When B interstitial near the amorphous SiO2/amorphous InGaZnO4 interface (on the a-SiO2 side, 0.6 Å from interface 2, bonds to O: 3 at charge +3, 3 at charge +1) is calculated with HSE06 (remark: one site in one model; a metastable level; not converged with the cell's size; this method missed its lab check), the E(+2/+1) − EV, with EV of amorphous InGaZnO4 is 1.62 eV, the energy from the +2/+1 transition level up to the amorphous InGaZnO4 CBM is 1.01 eV, the E(+2/+1) − EV, with EV of amorphous SiO2 is 2.73 eV and the energy from the +2/+1 transition level up to the amorphous SiO2 CBM is 4.74 eV.
When near-interfacial V_O defect with one N atom added, a-Al2O3 on a-InGaZnO4 (within non-crystalline Al2O3, 5.1 Å from interface no. 2) is calculated with HSE06 (remark: one site in one model; the defect moves or rebonds away from this site; a nearby site is lower; a lower state of another sort isn't counted; includes a wider rearrangement of the stack; an unsure charge correction; this method missed its lab check), the E(+5/+4) − EV, with EV of amorphous InGaZnO4 is 1.36 eV and the E(+4/0) − EV, with EV of amorphous InGaZnO4 is 2.31 eV.
When interstitial O near the interface of amorphous HfO2 on amorphous InGaZnO4 (5.9 Å into the amorphous InGaZnO4 from interface 2, bonded to 1 In + 1 O + 1 Zn at charge 0, bonded to 1 Ga + 1 In + 1 Zn at charge -2) is calculated with r2SCAN (remark: one site in one model; a metastable level in HSE06; the glass itself may hold the carrier; its depth differs with its charge; the same calculation in HSE06 missed its lab check), the E(0/-1) − EV, with EV of amorphous InGaZnO4 is 1.15 eV and the E(-1/-2) − EV, with EV of amorphous InGaZnO4 is 0.68 eV.